ZrMoZn4 (F-43m), +0.5% biaxial strain in the (111) plane; GGA-PBEsol; lowest optical phonon frequency at Γ (imaginary shown as negative) 98.08 1/cm
ordered InSbS1.5Se1.5 (R3m), +2% biaxial strain in the (0001) plane, other dimensions held; PET-OMat-S+D3(BJ) (machine-learned potential); lowest optical phonon frequency at Γ (imaginary shown as negative) 20.75 1/cm